With HSE, we obtain for Zr6Sc2Si (space group Immm) a D(E) averaged from about 0.4 eV below to about 0.4 eV above EF of 0.799 states/eV per atom and a ΔE_mix vs. I4/mmm Sc8Si and I4/mmm Zr8Si of -10.35 meV atom⁻¹.
With r²SCAN, we obtain for Mg6Y3ScCo4 (space group Cm, No. 8) a D(E) averaged from about 0.4 eV below to about 0.4 eV above EF of 0.755 states/eV per atom and a ΔE_mix vs. Cmmm Mg3Y2Co2 and Cmmm Mg3Sc2Co2 of 9.840 meV atom⁻¹.
Calculations on the point defect Sn_{Ta} in TaCu3Zn2 (space group P4/mmm, No. 123) (1 in 4) with r²SCAN yield a D(E) averaged from about 0.4 eV below to about 0.4 eV above EF of 0.341 states/eV per atom.
Calculations on the point defect Ge_{Al}^{×} (11-fold site) in PdAl6Ge2 (space group P31m, No. 157) (27-atom cell) with GGA-PBEsol yield a D(E) averaged from about 0.4 eV below to about 0.4 eV above EF of 0.321 states/eV per atom.
Calculations on Cl substituting for Se (site 2 of 4) in TaWSe2Te2 (space group P3m1) (1 in 12) with HSE yield a D(E) averaged from about 0.4 eV below to about 0.4 eV above EF of 0.313 states/eV per atom.
With r²SCAN, we obtain for the point defect In_{Ge} (next to 1 Ge and 4 Rh) in Y2IrRh3Ge4 (space group C222, No. 21) (1 in 12) a D(E) averaged from about 0.4 eV below to about 0.4 eV above EF of 0.423 states/eV per atom.
With GGA-PBEsol, we obtain for YSc6Se8 (space group I4/mmm) a D(E) averaged from about 0.4 eV below to about 0.4 eV above EF of 0.504 states/eV per atom.
With HSE, we obtain for the point defect Pt_{Pd} in PdAl2 (space group Fm-3m, No. 225) (25% Pt) (remark: doubtful) a D(E) averaged from about 0.4 eV below to about 0.4 eV above EF of 0.281 states/eV per atom.
With r²SCAN, we obtain for the point defect S_{N} in V4CP2N (space group P-3m1, No. 164) (1 in 4) a D(E) averaged from about 0.4 eV below to about 0.4 eV above EF of 0.538 states/eV per atom.
Calculations on CuRhAl3 (space group P3m1) with HSE yield a D(E) averaged from about 0.4 eV below to about 0.4 eV above EF of 0.196 states/eV per atom.
With HSE, we obtain for a neutral Sc interstitial in ScHf2Ga9 (space group P4/mmm) (48-atom cell) a D(E) averaged from about 0.4 eV below to about 0.4 eV above EF of 0.303 states/eV per atom.
Calculations on the point defect Pb_{Tl} in AgCuTl2Cl6 (space group I4/mmm, No. 139) (1 in 8) with HSE yield a D(E) averaged from about 0.4 eV below to about 0.4 eV above EF of 0.224 states/eV per atom.